Calculated properties

The point defect Hf_C in β-carborundum was studied in r2SCAN (remark: the spin is unsure), where its Hf site-projected magnetic moment inside the PAW augmentation sphere, defect charge +1 equals 0.23 μB.

Within r2SCAN, the point defect Hf_Si in α-trisilicon tetranitride (P31c) (on the 6c site with 4 N neighbours at a mean 1.74 Å) (remark: the spin is unsure) is found to have a Hf site-projected magnetic moment inside the PAW augmentation sphere, defect charge -3 of 0.36 μB.